| crystal | space group | case | theory | remark | result |
|---|---|---|---|---|---|
| HfB12 | Fm-3m | Ga substituting for B, 2.08% Ga | r2SCAN+rVV10+SOC | - | density of states within about 0.4 eV of the Fermi energy 0.112 states/eV per atom |
| In3Au2 | P-3m1 | Ag incorporated on the Au sublattice (AgAu), dopant: Ag, 25% | HSE | - | density of states within about 0.4 eV of the Fermi energy 0.311 states/eV per atom |
| cubic Laves phase Rh2Pu | - | Ni incorporated on the Rh sublattice (NiRh), substitution level 1/16 | r²SCAN | doubtful: the cells may be in different spin or electronic states, so their differences needn't come from the stated change | density of states within about 0.4 eV of the Fermi energy 1.387 states/eV per atom; spin polarization ratio near the Fermi energy 67.08 %; total magnetization of the cell 38.61 Bohr magnetons; maximum atom-resolved spin moment 5.161 Bohr magnetons |
| SnAlPt5 | P4/mmm | neutral interstitial Pt (Pt_i), supercell of 28 atoms | r2SCAN+SOC | - | density of states within about 0.4 eV of the Fermi energy 0.426 states/eV per atom |
| monoclinic tungsten diphosphide | - | Br incorporated on the P sublattice (BrP) (6-fold site), substitution level 1/24 | r²SCAN | - | density of states within about 0.4 eV of the Fermi energy 0.348 states/eV per atom |
| Pt6Nb2TaW3 | C2/m | - | GGA-PBEsol | - | density of states within about 0.4 eV of the Fermi energy 0.661 states/eV per atom; mixing enthalpy with respect to Cmmm WNbPt2 and Cmmm WTaPt2 -0.893 meV atom⁻¹ |
| Au3V | Pmmn | Nb incorporated on the vanadium sublattice (Nb_V), substitution level 1/8 | GGA-PBEsol | - | density of states within about 0.4 eV of the Fermi energy 0.830 states/eV per atom; spin polarization ratio near the Fermi energy 9.73 %; total magnetization of the cell 1.984 Bohr magnetons; maximum atom-resolved spin moment 2.106 Bohr magnetons |
| Sn2Ir | Fm-3m | Mg incorporated on the Sn sublattice (MgSn), substitution level 1/16 | r2SCAN+SOC | - | density of states within about 0.4 eV of the Fermi energy 0.434 states/eV per atom |